Simulation summary

Calculations on a neutral S vacancy (VS) (site 3 of 3) in Pb$_6$S$_5$Se (P$\bar{3}$m1, trigonal) (calculated in a cell of 36 atoms) with GGA-PBEsol yield a calculated HOMO-LUMO gap of 0.135 eV.

Calculations on a neutral In self-interstitial (In$_{\mathrm{i}}$) in In$_3$Al$_2$As$_3$Sb$_2$ (Cm, monoclinic) (calculated in a cell of 30 atoms) with r²SCAN+rVV10 yield a calculated HOMO-LUMO gap of 0.000 eV.

Calculations on a neutral Ge self-interstitial (Ge$_{\mathrm{i}}$) in GeSi$_9$ (Imm2, orthorhombic) (calculated in a cell of 30 atoms) with GGA-PBEsol yield a calculated HOMO-LUMO gap of 0.000 eV.

With DFT-LDA, we obtain for a neutral Sb self-interstitial (Sb$_{\mathrm{i}}$) in GeBi$_3$SbSe$_7$ (P3m1, trigonal) (calculated in a cell of 36 atoms) a calculated HOMO-LUMO gap of 0.000 eV.

Calculations on Ge incorporated on the Ga sublattice (GeGa) (site 2 of 3) in GaAlN$_2$ (P3m1, trigonal) (16.7% Ge doping) with GGA-PBEsol yield a calculated HOMO-LUMO gap of 0.000 eV.

With PBEsol+D3, we obtain for In substituting for Mg (10-fold site) in Mg3AsSb (Pm) (1 in 18) a calculated HOMO-LUMO gap of 0.000 eV.

With PBE+D3(BJ), we obtain for Ba incorporated on the Sr sublattice (BaSr) in SrIn$_2$P$_2$ (P6$_3$/mmc, hexagonal) (1 in every 6 substituted) a calculated HOMO-LUMO gap of 0.160 eV.

With PBE+D3(BJ), we obtain for As incorporated on the S sublattice (AsS) (next to 3 Ti) in TiSnS$_4$ (P$\bar{3}$m1, trigonal) (-1.2% (0001) epitaxial strain, dopant fraction 1/16) a calculated HOMO-LUMO gap of 0.000 eV.

With PW91, we obtain for a neutral Ge-on-Te antisite in GeTe (Cm) (under -1.6% of biaxial strain in the (10-10) plane, 32-atom cell) a calculated HOMO-LUMO gap of 0.000 eV.

With WC, we obtain for N substituting for O (next to 3 Mg and 1 Zn) in Mg2Zn3O5 (Imm2) (20% N) a calculated HOMO-LUMO gap of 0.000 eV.

With GGA-PBE, we obtain for Hg incorporated on the In sublattice (HgIn) in Cu$_2$In$_2$S$_3$Se (C2, monoclinic) (12.5% Hg doping) a calculated HOMO-LUMO gap of 0.000 eV.

Calculations on Pb substituting for In (next to 1 In and 3 Te) in In3GaTe2Se2 (P3m1) (1 in 12) with HSE yield a calculated HOMO-LUMO gap of 0.000 eV.

Calculations on Ge incorporated on the Ga sublattice (GeGa) (site 2 of 2) in In$_2$Ga$_2$P$_3$As (R3m, rhombohedral) (1 in every 8 substituted) with PBEsol+D3(BJ) yield a calculated HOMO-LUMO gap of 0.000 eV.

With PW91, we obtain for Ti incorporated on the Ca sublattice (TiCa) (8-fold site) in Ca$_2$SrMgSi$_2$ (P2$_1$/c, monoclinic) (1 in every 8 substituted) a calculated HOMO-LUMO gap of 0.000 eV.

Calculations on Se substituting for Sb (next to 1 Ga and 3 In) in In2GaAsSb2 (P3m1) (1 in 8) with r²SCAN yield a calculated HOMO-LUMO gap of 0.000 eV.

Calculations on C (R$\bar{3}$m, rhombohedral) with HSE yield a calculated HOMO-LUMO gap of 0.052 eV.

With rev-vdW-DF2, we obtain for Tl incorporated on the Pb sublattice (TlPb) (site 1 of 4) in Pb$_2$ZnO$_3$ (P4mm, tetragonal) (25% Tl doping) a calculated HOMO-LUMO gap of 0.000 eV.

Calculations on Sb incorporated on the Te sublattice (SbTe) (next to 3 Ge and 3 Sn) in Sn$_2$GeSeTe$_2$ (P3m1, trigonal) (1 in every 8 substituted) with r²SCAN yield a calculated HOMO-LUMO gap of 0.000 eV.

Calculations on a neutral Se interstitial in HfSn2Se6 (C2/m) (27-atom cell) with optB86b-vdW yield a calculated HOMO-LUMO gap of 0.170 eV.

Calculations on Si substituting for N (next to 3 Al and 1 Sc) in ScAlN2 (R3m) (1 in 14) with PBE0 yield a calculated HOMO-LUMO gap of 2.137 eV, a net spin magnetic moment per cell of 1 μ_B and a maximum site-projected spin moment of 0.221 μ_B.

With PBE+rVV10L, we obtain for Cd incorporated on the Bi sublattice (CdBi) in BiSbSe$_3$ (R3m, rhombohedral) (doped with 14.3% cadmium and biaxially strained by -0.5% in the (0001) plane) a calculated HOMO-LUMO gap of 0.000 eV.

With PW91, we obtain for a neutral La self-interstitial (La$_{\mathrm{i}}$) in LaAsTe (Pnma, orthorhombic) (calculated in a cell of 24 atoms) a calculated HOMO-LUMO gap of 0.000 eV.

Calculations on Pb4SeS3 (Pm-3m) with GGA-PBEsol yield a calculated HOMO-LUMO gap of 0.133 eV.

Calculations on Bi substituting for Se in RuTeSe (Pmn21) (1 in 8) with GGA-PBEsol yield a calculated HOMO-LUMO gap of 0.000 eV.

Calculations on a neutral Ta vacancy in a sheet of TaMoS2Se2 (36-atom cell) with GGA-PBE yield a calculated HOMO-LUMO gap of 0.000 eV.

Calculations on a neutral Si vacancy (VSi) (site 3 of 5) in GeSi$_5$C$_6$ (P3m1, trigonal) (calculated in a cell of 48 atoms) with MS2 yield a calculated HOMO-LUMO gap of 0.564 eV.

With LAK, we obtain for Pb substituting for Ga in InGaSeTe (R3m) (25% Pb) a calculated HOMO-LUMO gap of 0.000 eV.

With GGA-PBE, we obtain for a neutral As vacancy (site 2 of 4) in Ga5As4Sb (Cm) (30-atom cell) a calculated HOMO-LUMO gap of 0.000 eV.

Calculations on S incorporated on the N sublattice (SN) in LiH$_2$N (C2, monoclinic) (1 in every 8 substituted) with PBE0@PBE yield a calculated HOMO-LUMO gap of 2.681 eV, a net spin magnetic moment per cell of 1 μ_B and a maximum site-projected spin moment of 0.168 μ_B.

With GFN1-xTB (tight binding), we obtain for a substitutional Ga dopant (GaGe) (site 2 of 2) in 4H-Ge (3.12% Ga doping) a calculated HOMO-LUMO gap of 0.000 eV.

Calculations on Ga$_5$P$_2$AsSb$_2$ (R3m, rhombohedral) with GGA-PBEsol yield a calculated HOMO-LUMO gap of 0.000 eV.

With optB88-vdW, we obtain for Sn substituting for Tl (next to 1 As and 3 P) in TlAlPAs (R3m) (1 in 8) a calculated HOMO-LUMO gap of 0.000 eV.